Simulation summary

r²SCAN gives Ni2PtSn (P4/mmm) a ħω_p (intraband, unscreened) of 2.41 eV, a lowest bare plasma energy over all polarisations of 2.25 eV, a first (lowest) plasmon energy of 15.68 eV, a quasi-static Q_LSPR (−ε_1/ε_2) at 633 nm of 0.42, an α_s (opaque sample) of 36 % and a luminous transmittance T_lum for a 10 nm thin film of 20 %.

r²SCAN gives CaPtZnGe2 (I-4m2) a ħω_p (intraband, unscreened) of 4.94 eV, a first (lowest) plasmon energy of 14.98 eV, an α_s (opaque sample) of 46 %, a luminous transmittance T_lum for a 10 nm thin film of 34 %, a width of the hyperbolic region of 0.00 eV and an average interband ε₂ between 800 and 2500 nm of 24.

r²SCAN gives Y2InGe2 (Cmmm) a ħω_p (intraband, unscreened) of 3.80 eV, a lowest bare plasma energy over all polarisations of 3.50 eV, a first (lowest) plasmon energy of 13.84 eV, a quasi-static Q_LSPR (−ε_1/ε_2) at 633 nm of 0.08, an α_s (opaque sample) of 41 % and a luminous transmittance T_lum for a 10 nm thin film of 21 %.

r²SCAN predicts that lanthanum zirconium iridium germanide (La2ZrIr3Ge4) (P-4m2, no. 115) has a ħω_p (intraband, unscreened) of 3.98 eV, a lowest bare plasma energy over all polarisations of 2.69 eV, a first (lowest) plasmon energy of 15.90 eV, an α_s (opaque sample) of 46 %, a luminous transmittance T_lum for a 10 nm thin film of 31 % and a width of the hyperbolic region of 0.00 eV.